Calculations on double perovskite Sr2CaUO6 (temperature: 300) with PBEsol yield a PBEsol phonon thermal conductivity in the c direction at room temperature from the Boltzmann transport equation of 2.60 W/mK.
Calculations on Be4WO7 (F-43m) (temperature: 300) with HSE06 yield a largest principal value of the lattice thermal conductivity tensor at room temperature (HSE06, phonon BTE) of 39.95 W/mK, a HSE06-BTE average κ_lat at room temperature with no isotope scattering of 40.81 W/mK, a relative weight of the four-phonon channel in the scattering of phonons that carry heat, from HSE06-based Boltzmann transport at room temperature of 2.9 %, a phonon mean free path at which the normalized cumulative κL reaches 0.5 (BTE with HSE06, T = 300 K) of 139.8 nm, a BTE-calculated a-axis lattice thermal conductivity κL at room temperature at the HSE06 level of 39.95 W/mK and a HSE06-BTE κl ∥ b at room temperature of 39.95 W/mK.
With r2SCAN, we obtain for tetragonal Y5Mg4Ru4 (I4/mmm, #139) a theoretical density of 5.58 g cm⁻³, an energy relative to the most stable decomposition products of 29 meV/atom, an atomisation energy per atom of 4.28 eV atom⁻¹ and a N(EF) of 0.50 per eV per atom.
Calculations on monoclinic Ag2CuCoO4 (P2/m, #10) with HSE06 yield a calculated band gap of 1.41 eV.
Calculations on hexagonal LaAuO2 (P63/mmc, #194) with HSE06 yield an E_f of -2.26 eV atom⁻¹.
With r2SCAN, we obtain for trigonal TlTi3S6 (P-3m1, #164) a net magnetic moment μ of 0.00 μB/atom.
Calculations on rhombohedral HfTaC2 (R-3m, #166) with Meep, on r2SCAN yield a wire-grid polarizer extinction ratio at 193 nm of 27.1 dB and a transmission of the wire grid at 193 nm of 29 %.
With r2SCAN, we obtain for monoclinic In5P3S3 (Cm, #8) (temperature: 300) a largest principal value of the r2SCAN BTE lattice thermal conductivity tensor at room temperature of 10.38 W/mK, a Tr(κL)/3 of the isotopically pure material at room temperature (BTE, r2SCAN functional) of 9.59 W/mK, a four-phonon contribution to the total scattering rate of heat-carrying phonons at room temperature (BTE, r2SCAN) of 10.4 %, a r2SCAN BTE mean free path Λ50 at 50% thermal conductivity accumulation at room temperature of 234.0 nm, a lattice thermal conductivity κa at room temperature from r2SCAN BTE calculations of 10.15 W/mK and a b-axis lattice thermal conductivity at room temperature from the Boltzmann transport equation with r2SCAN of 8.20 W/mK.
Calculations on orthorhombic CaNb2O4 (Pbcm, #57) with PBEsol, on the structure from PBE0 yield an ε∞ (PBEsol) of 8.27.
Calculations on Li2SnS3 (C2/c) with r2SCAN+rVV10 yield a bulk modulus K of 48 GPa.
Calculations on rhombohedral CdGa9Sb9Se (R3m, #160) with r2SCAN yield a calculated Kane energy at the minimum direct band gap of 1.84 eV.
With r2SCAN, we obtain for Ba3CaGa3 (P63/mmc) a volume of 33.9 A^3/atom.